* OH-terminated α-cristobalite SiO2(101) with 4.9 single Si-OH groups per nm², band of the bend of OH bonded to Hf (the higher in wavenumber of 2 such; one mode per cell) at the reacting site before the step O-HfCl(OH)2* + H2O → O-Hf(OH)3* + HCl (earlier: HfCl4 binds at O-H and loses Cl as HCl, then H2O replaces the grafted group's Cl with OH, releasing HCl (twice)), cell area 1.6 nm²: PBEsol (remark: not checked against measurements; less sure, as it couples to atoms that were held; rough, from few k-points) IR intensity per cell summed over both in-plane directions 180 km/mol